Calculated properties

Ba2HgBi2 (No. 36) | r²SCAN+rVV10 | number of 6p electrons per bismuth atom in filled states: 4.6 | EF-referenced center of mass of the occupied Bi 6p partial DOS: -1.52 eV
Ca2Pt6GeAs (No. 59) | r²SCAN | number of 4s electrons per arsenic atom in filled states: 1.6 | EF-referenced center of mass of the occupied As 4s partial DOS: -12.42 eV | number of 4p electrons per arsenic atom in filled states: 3.6 | EF-referenced center of mass of the occupied As 4p partial DOS: -4.91 eV
ScPtGe (P-62m) | r²SCAN | number of 4p electrons per germanium atom in filled states: 3.1 | EF-referenced center of mass of the occupied Ge 4p partial DOS: -3.72 eV
GdGa (No. 63) | r²SCAN | number of 4p electrons per gallium atom in filled states: 2.3 | EF-referenced center of mass of the occupied Ga 4p partial DOS: -1.73 eV
RbTlMgBr6 (No. 149) | r²SCAN+rVV10 | number of 4p electrons per rubidium atom in filled states: 6.0 | occupied Rb 4p band centre relative to the VBM: -8.91 eV | number of 6s electrons per thallium atom in filled states: 1.1 | occupied Tl 6s band centre relative to the VBM: -5.34 eV | number of 6p electrons per thallium atom in filled states: 1.4 | number of 4p electrons per bromine atom in filled states: 5.5
Tl5Nb2S4Cl9 (No. 71) | r²SCAN+rVV10 | number of 6s electrons per thallium atom in filled states: 1.9 | occupied Tl 6s band centre relative to the VBM: -4.12 eV | number of 6p electrons per thallium atom in filled states: 0.8 | number of 4d electrons per niobium atom in filled states: 3.9 | number of 3p electrons per sulfur atom in filled states: 4.1 | occupied S 3p band centre relative to the VBM: -4.37 eV
HfNbSi (No. 62) | r²SCAN | number of 5d electrons per hafnium atom in filled states: 3.0 | EF-referenced center of mass of the occupied Hf 5d partial DOS: -1.89 eV | number of 4d electrons per niobium atom in filled states: 4.4 | EF-referenced center of mass of the occupied Nb 4d partial DOS: -1.83 eV | number of 3p electrons per silicon atom in filled states: 3.0 | EF-referenced center of mass of the occupied Si 3p partial DOS: -2.92 eV
Mg2Ni2Ge (No. 71) | r²SCAN | number of 3d electrons per nickel atom in filled states: 9.0 | EF-referenced center of mass of the occupied Ni 3d partial DOS: -1.94 eV | number of 4s electrons per germanium atom in filled states: 1.6 | EF-referenced center of mass of the occupied Ge 4s partial DOS: -9.29 eV | number of 4p electrons per germanium atom in filled states: 3.6 | EF-referenced center of mass of the occupied Ge 4p partial DOS: -3.94 eV
Y2Cu6Ga (No. 164) | r²SCAN | number of 4d electrons per yttrium atom in filled states: 2.3 | EF-referenced center of mass of the occupied Y 4d partial DOS: -2.50 eV | number of 3d electrons per copper atom in filled states: 9.7 | EF-referenced center of mass of the occupied Cu 3d partial DOS: -3.16 eV | number of 4s electrons per gallium atom in filled states: 1.2 | EF-referenced center of mass of the occupied Ga 4s partial DOS: -6.86 eV
YZrIn2 (Pmmm) | r²SCAN | number of 5p electrons per indium atom in filled states: 2.2 | EF-referenced center of mass of the occupied In 5p partial DOS: -2.47 eV
Ag5F6 (No. 12) | r²SCAN | number of 4d electrons per silver atom in filled states: 9.8 | EF-referenced center of mass of the occupied Ag 4d partial DOS: -1.72 eV | number of 2p electrons per fluorine atom in filled states: 5.7 | EF-referenced center of mass of the occupied F 2p partial DOS: -4.08 eV
La3Cu3Zn (No. 63) | r²SCAN | number of 5d electrons per lanthanum atom in filled states: 2.5 | EF-referenced center of mass of the occupied La 5d partial DOS: -1.76 eV | number of 4f electrons per lanthanum atom in filled states: 0.2 | EF-referenced center of mass of the occupied La 4f partial DOS: -1.51 eV | number of 3d electrons per copper atom in filled states: 9.7 | EF-referenced center of mass of the occupied Cu 3d partial DOS: -3.29 eV
Ca2Au3ZnSn4 (P-4m2) | r²SCAN | number of 5p electrons per tin atom in filled states: 3.3 | EF-referenced center of mass of the occupied Sn 5p partial DOS: -3.08 eV
NaCa2Al2(PO4)2(OH)F4·2H2O (P21/m) | r²SCAN | number of 2p electrons per oxygen atom in filled states: 5.1 | occupied O 2p band centre relative to the VBM: -2.79 eV | number of 2p electrons per fluorine atom in filled states: 5.7 | occupied F 2p band centre relative to the VBM: -3.48 eV
MgIrPdSn (No. 216) | r²SCAN | number of 5p electrons per tin atom in filled states: 3.0 | EF-referenced center of mass of the occupied Sn 5p partial DOS: -4.49 eV
FeTa3(PO4)6 (No. 146) | r²SCAN+U | number of 2p electrons per oxygen atom in filled states: 5.0 | occupied O 2p band centre relative to the VBM: -2.98 eV
AcCrPoO6 (No. 163) | r²SCAN | number of 6p electrons per polonium atom in filled states: 1.3 | occupied Po 6p band centre relative to the VBM: -5.76 eV | number of 2p electrons per oxygen atom in filled states: 4.8 | occupied O 2p band centre relative to the VBM: -3.24 eV
Os2Si3 (No. 60) | r²SCAN | number of 5d electrons per osmium atom in filled states: 7.3 | occupied Os 5d band centre relative to the VBM: -3.11 eV | number of 3p electrons per silicon atom in filled states: 2.6 | occupied Si 3p band centre relative to the VBM: -4.41 eV
Hf3Pd4Al (No. 123) | r²SCAN | number of 5d electrons per hafnium atom in filled states: 2.9 | EF-referenced center of mass of the occupied Hf 5d partial DOS: -2.63 eV | number of 4d electrons per palladium atom in filled states: 9.2 | EF-referenced center of mass of the occupied Pd 4d partial DOS: -3.94 eV | number of 3p electrons per aluminum atom in filled states: 2.4 | EF-referenced center of mass of the occupied Al 3p partial DOS: -3.46 eV
Cs2SrPuO4 (P2/m) | r²SCAN+U | number of 5p electrons per cesium atom in filled states: 5.9 | occupied Cs 5p band centre relative to the VBM: -8.98 eV | number of 6d electrons per plutonium atom in filled states: 1.5 | occupied Pu 6d band centre relative to the VBM: -2.72 eV | number of 5f electrons per plutonium atom in filled states: 4.8 | occupied Pu 5f band centre relative to the VBM: -1.02 eV
Ca2NiGa (R3m) | r²SCAN+rVV10 | number of 3d electrons per nickel atom in filled states: 9.0 | EF-referenced center of mass of the occupied Ni 3d partial DOS: -1.74 eV | number of 4s electrons per gallium atom in filled states: 1.6 | EF-referenced center of mass of the occupied Ga 4s partial DOS: -6.49 eV | number of 4p electrons per gallium atom in filled states: 3.0 | EF-referenced center of mass of the occupied Ga 4p partial DOS: -2.21 eV
Ti3Ta2Rh (No. 65) | r²SCAN | number of 3d electrons per titanium atom in filled states: 2.9 | EF-referenced center of mass of the occupied Ti 3d partial DOS: -1.58 eV | number of 5d electrons per tantalum atom in filled states: 4.2 | EF-referenced center of mass of the occupied Ta 5d partial DOS: -1.63 eV | number of 4d electrons per rhodium atom in filled states: 8.3 | EF-referenced center of mass of the occupied Rh 4d partial DOS: -3.21 eV
Mn4GaSiC2 (No. 187) | r²SCAN | number of 3d electrons per manganese atom in filled states: 5.7 | EF-referenced center of mass of the occupied Mn 3d partial DOS: -3.01 eV | number of 4s electrons per gallium atom in filled states: 1.1 | EF-referenced center of mass of the occupied Ga 4s partial DOS: -7.00 eV | number of 4p electrons per gallium atom in filled states: 2.4 | EF-referenced center of mass of the occupied Ga 4p partial DOS: -4.11 eV
WMoTeSeS2 (No. 156) | r²SCAN+rVV10 | number of 5p electrons per tellurium atom in filled states: 4.1 | EF-referenced center of mass of the occupied Te 5p partial DOS: -3.64 eV | number of 4p electrons per selenium atom in filled states: 4.2 | EF-referenced center of mass of the occupied Se 4p partial DOS: -3.91 eV | number of 3p electrons per sulfur atom in filled states: 4.3 | EF-referenced center of mass of the occupied S 3p partial DOS: -4.69 eV
Na3IrCl7 (No. 8) | r²SCAN+rVV10 | number of 5d electrons per iridium atom in filled states: 7.1 | occupied Ir 5d band centre relative to the VBM: -3.08 eV | number of 3p electrons per chlorine atom in filled states: 5.5 | occupied Cl 3p band centre relative to the VBM: -2.33 eV
La4Ag3In (R-3m) | r²SCAN | number of 5d electrons per lanthanum atom in filled states: 2.2 | EF-referenced center of mass of the occupied La 5d partial DOS: -1.77 eV | number of 4f electrons per lanthanum atom in filled states: 0.1 | EF-referenced center of mass of the occupied La 4f partial DOS: -1.37 eV | number of 4d electrons per silver atom in filled states: 9.7 | EF-referenced center of mass of the occupied Ag 4d partial DOS: -5.05 eV
CrIr5 (No. 189) | r²SCAN | number of 3d electrons per chromium atom in filled states: 5.0 | EF-referenced center of mass of the occupied Cr 3d partial DOS: -2.47 eV | number of 5d electrons per iridium atom in filled states: 7.8 | EF-referenced center of mass of the occupied Ir 5d partial DOS: -4.07 eV
Nb12Zn3Sn (No. 47) | r²SCAN | number of 4d electrons per niobium atom in filled states: 4.4 | EF-referenced center of mass of the occupied Nb 4d partial DOS: -1.87 eV | number of 3d electrons per zinc atom in filled states: 9.9 | EF-referenced center of mass of the occupied Zn 3d partial DOS: -7.07 eV | number of 5s electrons per tin atom in filled states: 1.2 | EF-referenced center of mass of the occupied Sn 5s partial DOS: -8.54 eV
La5Co2Sn (No. 140) | r²SCAN | number of 5d electrons per lanthanum atom in filled states: 2.3 | EF-referenced center of mass of the occupied La 5d partial DOS: -1.59 eV | number of 4f electrons per lanthanum atom in filled states: 0.2 | EF-referenced center of mass of the occupied La 4f partial DOS: -1.10 eV | number of 3d electrons per cobalt atom in filled states: 7.8 | EF-referenced center of mass of the occupied Co 3d partial DOS: -1.70 eV
Sr2InSnSe5 (No. 36) | r²SCAN+rVV10 | number of 5s electrons per indium atom in filled states: 1.0 | EF-referenced center of mass of the occupied In 5s partial DOS: -6.81 eV | number of 5p electrons per indium atom in filled states: 1.6 | number of 5s electrons per tin atom in filled states: 1.6 | EF-referenced center of mass of the occupied Sn 5s partial DOS: -6.34 eV | number of 5p electrons per tin atom in filled states: 1.9
La9Bi5O5 (No. 85) | r²SCAN+rVV10 | number of 5d electrons per lanthanum atom in filled states: 1.7 | EF-referenced center of mass of the occupied La 5d partial DOS: -3.50 eV | number of 4f electrons per lanthanum atom in filled states: 0.2 | EF-referenced center of mass of the occupied La 4f partial DOS: -3.36 eV | number of 6s electrons per bismuth atom in filled states: 1.6 | EF-referenced center of mass of the occupied Bi 6s partial DOS: -10.97 eV
RbTlAl2Cl8 (No. 148) | r²SCAN+rVV10 | number of 4p electrons per rubidium atom in filled states: 6.0 | occupied Rb 4p band centre relative to the VBM: -8.58 eV | number of 6s electrons per thallium atom in filled states: 2.0 | occupied Tl 6s band centre relative to the VBM: -2.43 eV | number of 6p electrons per thallium atom in filled states: 0.6 | number of 3p electrons per aluminum atom in filled states: 1.5